Computed values

Crystal; Symmetry; System; Theory; Remark; Conduction-band effective mass [mₑ]
CaAl2As2; R-3m; -; SCAN; -; 0.34
C7H5BrO2; P21; -; r²SCAN; -; 4.14
Pb4SnSe2Te3; Imm2; +4.5% biaxial strain in the (010) plane; GGA-PBEsol; -; 0.14
Ag2InAsS4; Ama2; -; mBEEF; -; 0.77
Hf2TiSiO8; P2/m; -; optB88-vdW; doubtful; 1.30
La3AsS3; P2_1/m; -; r²SCAN; -; 0.34
Mg2Cd2HgTe5; Cm; (001)-plane biaxial strain: -1%; DFT-LDA; -; 0.08
Tl4HClBr2; P2/m; -; DFT-LDA; doubtful; 0.21